First-principles data

The complex formed by substitutional antimony and a hydrogen interstitial in diamond cubic elemental silicon [Fd-3m] (q = 0) was studied in r2SCAN meta-GGA (remark: such values missed their lab check; one k-point can split like atoms by about 0.3 eV; the frozen core may make Si's shifts 10 to 20% too large), where its initial-state chemical shift of the silicon 2p binding energy for one atom 4.6 Å from the centre of the defect, referenced to the perfect lattice equals 0.04 eV and its initial-state chemical shift of the silicon 2p binding energy for one atom 5.9 Å from the centre of the defect, referenced to the perfect lattice equals -0.14 eV.